{"formula": "Hf3Zr2C2N3", "sg": "Cm, #8", "case": "B_C defect (next to 3 Hf and 3 Zr), site fraction 1/6", "xc": "DFT (PBEsol)", "substitution energy E_sub [eV]": 1.03}
{"formula": "h-TiAl2", "case": "Ag_Al defect (site 1 of 3), site fraction 1/24", "xc": "SevenNet-l3i5 (machine-learned potential)", "substitution energy E_sub [eV]": 0.65}
{"formula": "MgTiRh4Zn2", "sg": "P4/mmm", "case": "Al substituting for Zn (site 1 of 2), 1 in 8", "xc": "DFT (PBEsol)", "substitution energy E_sub [eV]": -1.71}
{"formula": "TiCoGe", "sg": "P31m, #157", "case": "Mg_Co defect, site fraction 1/9", "xc": "PET-OMat-S (machine-learned potential)", "substitution energy E_sub [eV]": 0.88}
{"formula": "Ni6InSn", "sg": "P-6m2, #187", "case": "Au_Ni defect (site 2 of 2), site fraction 1/18", "xc": "r2SCAN meta-GGA", "substitution energy E_sub [eV]": 0.35}
{"formula": "1T-titanium ditelluride", "case": "vanadium at the Ti position, site fraction 1/9", "xc": "r2SCAN+D3(BJ)", "substitution energy E_sub [eV]": 1.15}
{"formula": "delta′-Ti2N", "sg": "I41/amd", "case": "Bi substituting for Ti, 1 in 20", "xc": "HSE06 hybrid DFT", "remark": "doubtful: it includes the strain energy of another functional's geometry", "substitution energy E_sub [eV]": 5.55}
{"formula": "Pd2GeSi", "sg": "P4mm, #99", "case": "Ag_Pd defect (10-fold site), site fraction 1/16", "xc": "DFT (PBEsol)", "substitution energy E_sub [eV]": 1.82}
{"formula": "Zn6SSe5", "sg": "Pmm2, #25", "case": "As_Se defect (site 2 of 3), site fraction 1/10", "xc": "PET-OMat-S (machine-learned potential)", "substitution energy E_sub [eV]": 1.77}
{"formula": "Sr2B2S5", "sg": "P1", "case": "Ag substituting for Sr (8-fold site), 1 in 8", "xc": "DFT (PBEsol)", "substitution energy E_sub [eV]": 5.15}
{"formula": "BaAu2GeTe4", "sg": "I222, #23", "case": "Sn_Ge defect, site fraction 1/4", "xc": "HSE06 hybrid DFT", "remark": "doubtful: it includes the strain energy of another functional's geometry", "substitution energy E_sub [eV]": -0.29}
{"formula": "Zr5ZnSn3", "sg": "P6_3/mcm, #193", "case": "Ga_Sn defect, site fraction 1/12", "xc": "DFT (PBEsol)", "substitution energy E_sub [eV]": 0.49}